First-principles data

| crystal | space group | case | functional | remark | result |
|---|---|---|---|---|---|
| wurtzite ZnO | P63mc | vacancy of Zn next to interstitial H, charge +1, spin 1, about Cs symmetry, nucleus: Zn with 4 O at 1.94 to 2.02 Å, 2.02 Å from the atom with the most spin, mean of 2 alike | HSE06 | - | eQV_zz/h (⁶⁷Zn) 18.9 MHz; η_EFG 0.20; integrated spin magnetization in the atom's Voronoi volume 0.009 electrons; atomic s spin population ρs (PAW sphere) -0.005 electrons; local p-channel spin population (PAW-sphere projection) -0.005 electrons; d-orbital spin population in the atom's PAW sphere 0.019 electrons |
| monoclinic InGaZnO₄ (IGZO) | P2/m, No. 10 | substitutional Au on the Ga site, Ga and Zn ordered in rows, charge +1, spin 1/2, about Cs symmetry, nucleus: Zn with 4 O at 1.95 to 2.00 Å, 2.0 Å from the atom with the most spin, mean of 2 alike | HSE06 | the sign means little, as η is near 1 | eQV_zz/h (⁶⁷Zn) 9.62 MHz; η_EFG 0.92 |